DFT results

low-cristobalite SiO2(101) with 4.9 single silanol groups per square nanometre, reaction Fe(CO)5 → Fe(CO)4* + CO (neutral ligand's displacement), lateral cell area of 1.63 nm² by r2SCAN+rVV10 -> length of the new Fe-O bond in the product 2.13 Å